Within CCSD(T)//ωB97X-D3(BJ), the gas-phase dissociative ionization e⁻ + TeH(OSiMe3) → Te(OSiMe3)⁺ + H + 2 e⁻ (remark: not checked against measurements) is found to have a thermochemical reaction threshold ΔE(0 K) of 10.51 eV.